Computed values

crystal, space group, case, method, remark, result
gaseous LaCp2(SH), -, name: bis(cyclopentadienyl)(sulfanyl)lanthanum, ωB97X-D3(BJ), -, distance from the La centre to the nearest ligand C atom 2.754 Å; longest La(center)–C(ligand) distance 2.798 Å; interatomic distance d(La-S) 2.727 Å; Cp(centroid)–La–Cp(centroid) angle 133 deg; smallest angle subtended at La by a Cp centroid and S 108 deg; ∠(Cp–La–S)_max 114 deg
regular Si-Si bond with added 2 H near the interface of SiO₂ on Si₀.₅Ge₀.₅(001) strained to Si, -, "within Si₀.₅Ge₀.₅, 1.6 Å from interface no. 1", HSE06, one site in one model; one charge is only metastable; the passivant doesn't stay bonded at the defect; the defect moves or rebonds away from this site; includes a wider rearrangement of the stack; its rebonding leaves an atom further out short of a bond; its depth differs with its charge; this method missed its lab check, (+1/0) charge transition level above the VBM of Si₀.₅Ge₀.₅ -1.79 eV
O_i point defect near the interface of a-HfO₂ on a-InGa₃Zn₂O₈, -, "5.9 Å into the amorphous InGa3Zn2O8 from interface 1, bonded to 1 Ga + 1 O + 1 Zn at charge 0, bonded to 3 Ga at charge -2", r2SCAN, one site in one model; a metastable level in HSE06; the glass itself may hold the carrier; the defect moves or rebonds away from this site; its depth differs with its charge; the same calculation in HSE06 missed its lab check, "Et − Ev (0/-1), a-InGa₃Zn₂O₈ 1.14 eV"
bare (111)-oriented bixbyite Y₂O₃ surface, -, "etch step *Y + *OH + HF(g) → *Y-F + H2O(g) (HF turning OH into H2O; once the site has reacted with 1 HF), simulation cell of 1.94 nm²", HSE06-D3(BJ)//r2SCAN+rVV10, not checked against measurements, reactant adsorption energy (negative if bound) -1.19 eV; relative energy of the separated products (separated reactants = 0) -0.52 eV; energy of the adsorbed products relative to the separated reactants -1.37 eV; energy required to desorb the volatile reaction product 0.85 eV
O vacancy near the interface of Al-doped HfO₂/SiO₂ on Si(001), -, "0.8 Å into the amorphous SiO2 from interface 2, the first interface of SiO2 with HfO2, total charge 0, reaction: Si-Si + HF → Si-F + H-Si", r2SCAN+rVV10, one path at one site in one model; may include a change elsewhere in the stack; not checked against measurements, EIS relative to neutral site + HF(g) -0.33 eV; ΔETS vs. neutral site + HF(g) 0.45 eV; EFS relative to neutral site + HF(g) -1.79 eV
Ge-Si hydrolysis step in acidic wet etching of SiGe (modeled by the Ge(SiH₃)₃-SiH₃ cluster) with aqueous H₃O⁺, -, "dissociative mechanism, 3 additional explicit waters, etchant concentration 1 mol/L", LC-ωPBE-D3(BJ)/SMD//B3LYP-D4, this method missed its lab check; ωB97M-V's barriers for Ge and SiGe are far above those from measured etch rates, Gibbs free energy of activation ΔG‡ at 25 °C for the greatest climb from the reactants or any previously reached minimum 216.8 kJ/mol; base-10 logarithm of the per-bond Eyring rate in s⁻¹ at 25 °C and an etchant concentration of 1 mol L⁻¹ -25.2
wurtzite GaN with Mg on 18.8% of the cation sites and compensating vacancies on 6.25% of the N sites, -, "stress-free, one quasi-random Ga39Mg9N45 cell, lowest unconstrained path found for polarization reversal in 48 formula units", HSE06 on r2SCAN+rVV10 geometries, not checked against measurements, polarization reversal barrier 73.6 meV per formula unit
decomposition of Si₂Cl₆* to SiCl₂SiCl₃* + Cl* on Ni/Si-terminated NiSi(111) preloaded with 1.9 (EtCp)/nm², -, in-plane cell area 1.54 nm², harmonic transition-state theory on r2SCAN+rVV10//rev-vdW-DF2, "the same calculation in rev-vdW-DF2 missed its lab check on clean surfaces' barriers; the barrier may be too low, as DFT didn't follow the whole path; may be too fast, as any rise to the separated fragments isn't counted", "log10 of the forward rate coefficient in s⁻¹ at 200 °C 5.2; log10 of the forward rate coefficient in s⁻¹ at 300 °C 6.6; log10 of the forward rate coefficient in s⁻¹ at 400 °C 7.6; log10 of the reactive uptake coefficient at 300 °C, excluding site blocking by the layer -5.3"
"indium gallium oxide (amorphous, 1 In per 2 Ga)", -, "Ga atom (bonded to 4 O; 1.89 Å from the defect) at an O vacancy (charge +2; the missing O was bonded to 3 Ga; nearest metals Ga at 1.9 Å, Ga at 2.1 Å, Ga at 2.4 Å, Ga at 3.1 Å and In at 3.3 Å)", LAK on r2SCAN geometries, such values missed their lab check; a learned potential made the glass, ⁷¹Ga quadrupole coupling C_Q (eQV_zz/h) -15.2 MHz
"indium zinc oxide (amorphous, 5 In per 1 Zn)", -, "O atom (bonded to 3 In and 1 Zn at 1.97 to 2.36 Å), non-defective cell, melt-quench realization 6", HSE06 on r2SCAN geometries, such values missed their lab check; a learned potential made the glass, NQCC C_Q for ¹⁷O 4.43 MHz
amorphous 2:1:2 indium-gallium-zinc oxide, -, "O atom (bonded to 1 In, 2 Ga and 1 Zn at 1.88 to 2.29 Å), non-defective cell, melt-quench realization 5", HSE06 on r2SCAN geometries, such values missed their lab check; a learned potential made the glass, NQCC C_Q for ¹⁷O 1.36 MHz
monoclinic ZrO2, P21/c, "C on O's site next to Ge on Zr's site, in its lowest form at each charge", HSE06, not checked against measurements, "minimum principal component of the elastic dipole tensor, charge state +2, Fermi level at the valence band maximum (positive for expansion) -4.7 eV; intermediate principal value of the elastic dipole tensor (positive = expansive) for charge state +2, Fermi level at the VBM 15.1 eV; largest eigenvalue of the defect force-dipole tensor at charge +2, with the Fermi level at the valence band edge (positive when the defect expands the lattice) 16.8 eV"
amorphous Ga-Zn oxide (Ga:Zn = 5:1), -, "O atom (bonded to 3 Ga; 2.76 Å from the defect) (the lower in shift of 2 such) at an O vacancy holding one H (charge -1; as H on metal; the missing O was bonded to 3 Ga; nearest metals Ga at 1.6 Å, Ga at 2.1 Å, Ga at 2.2 Å, Zn at 3.2 Å and Ga at 3.6 Å)", r2SCAN, "not checked against measurements; a learned potential made the glass; metals trap two of the electrons; without the cell's charged background, about 0.2 eV higher per unit of positive charge; with the core hole its sign may differ", initial-state ΔBE(O 1s) vs. the O mean in the defect-free film 0.23 eV; initial-state O 1s core-level binding energy shift relative to the same atom in the defect-free structure -0.17 eV
zinc blende indium phosphide, F4̄3m, "Pᵢ, charge 0, Cs symmetry, atom: the defect's P, with 1 P and 3 In as neighbours", r2SCAN, -, "on-site force constant along the stiffest axis (all other atoms fixed) 18.3 eV/Å²; middle eigenvalue of the on-site force-constant matrix with all other atoms held fixed 8.27 eV/Å²; on-site IFC (softest axis, other atoms fixed) 1.73 eV/Å²"
gaseous TiH(iPr)3, -, name: hydridotriisopropyltitanium, binary-encounter-Bethe (BEB) theory on G0W0 levels//ωB97X-D3(BJ), not checked against measurements, total electron-impact ionization cross section at 70 eV 32.7 Å²; total electron-impact ionization cross section at 100 eV 31.6 Å²; total electron-impact ionization cross section at 200 eV 24.7 Å²; total electron-impact ionization cross section at 500 eV 14.3 Å²; total electron-impact ionization cross section at 1000 eV 8.65 Å²
a bilayer of GaSe-type Ga2SSe (S-Ga-Ga-Se from the bottom) midway between AbbA BaaB and AbbA CbbC stacking, -, "sites lettered from the bottom, anions in capitals", optB86b-vdW, not checked against measurements, potential step (top vacuum minus bottom vacuum) 503.3 mV
"zinc- and tungsten-codoped Hf₀.₅Zr₀.₅O₂, space group Pbcn (No. 60), cation-site fractions 3.12% Zn and 3.12% W", -, "zero pressure, one Hf₁₅Zr₁₅ZnWO₆₄ SQS", r2SCAN+rVV10, not checked against measurements, "energy difference from the polar Pca2_1 phase, E − E(Pca2_1) 67.0 meV per formula unit"
amorphous SiO2 with 4.1 OH per nm², -, "C atom (bonded to 2 H, O and C; one of 4 alike) of intact adsorbed Hf(OEt)4, coverage 0.34 per nm²", r2SCAN ΔSCF on r2SCAN+rVV10 geometries, "its lab check passed, but had no case like this; one small patch, and a learned potential made the glass; the surface is metastable, as it has a lower form; at best metastable, as a reacted form is lower", binding energy Eb of the carbon 1s level with respect to the vacuum level of the surface without adsorbates (calibrated to one measured line) 291.86 eV
one strontium atom on an unsupported GaSe monolayer with one selenium vacancy on the upper side, -, transition state for permeation through the layer, r2SCAN+rVV10, -, height relative to the layer mid-plane (negative below) 0.31 Å; QTAIM charge of Sr 1.43 e; Hirshfeld magnetic moment of Sr 0.00 Bohr magnetons; total spin magnetic moment 0.0 Bohr magnetons; minimum Sr–Ga separation 2.88 Å; minimum Sr–Se separation 2.99 Å
Sb_3/1T-PtSe₂ (monolayer), -, "lowest-energy structure found, unreacted with the surface", PBEsol, the same calculation in r2SCAN+rVV10 missed its lab check; the intact adatom is only metastable, energy gain per atom on clustering of isolated adatoms (positive if clustering is favourable) 1.46 eV; E_(N−1) + E1 − EN (adsorbed clusters and isolated adatom) 2.10 eV
hafnium disilicide (HfSi₂), Cmcm, "free-standing 1.18 nm thick (110) film, 20-layer slab, Si-terminated on both sides, outermost Si–Si interlayer spacing 0.38 Å before relaxation, transport along [001] at 300 K", r2SCAN, not checked against measurements, ballistic conductance normalised to width 4.59 G₀/nm; Sharvin conductance per unit cross section GSh/A 0.301 ×10¹⁵ S/m²; ballistic conductance per unit area normalised by its bulk value 0.721; fraction of bulk conductivity at the same constant scattering time 0.410
alpha-alumina, -, "Li_Al, charge -1, spin 1/2, about C1 symmetry, nucleus: Al with 6 O at 1.86 to 2.01 Å, 2.01 Å from the atom with the most spin", DD-PBE0 on HSE06 geometries, -, ²⁷Al CQ 4.34 MHz; integrated spin magnetization in the atom's Voronoi volume -0.006 electrons
"hydroxylated anatase TiO2(001), with 4.7 terminal OH per nm²", -, "surface O atom (bonded to 2 Ti, and to Ti of the adsorbate; 0.8 Å below the adsorbate-free surface's top heavy atom) beside intact adsorbed TiCl4, coverage 0.78 per nm²", HSE06 ΔSCF on r2SCAN+rVV10 geometries, "its lab check passed, but had no case like this; the real surface's full reconstruction is left out; a bond of the surface opens", binding energy Eb of the oxygen 1s level with respect to the vacuum level of the surface without adsorbates (calibrated to one measured line) 536.38 eV; O 1s BE shift from the substrate signal 0.62 eV
CH₃(ads) on Mo(321) precovered with cyclopentadienyl (Cp) groups at 2.4 per nm², -, in-plane cell area 1.67 nm², r2SCAN+rVV10//rev-vdW-DF2, the same calculation in rev-vdW-DF2 missed its lab check on clean surfaces; the layer has a lower arrangement that the search missed; the clean surface was searched harder than the layer; the clean surface's cell may differ in width, coverage-induced change in adsorption energy from the clean surface (positive if weaker) 0.43 eV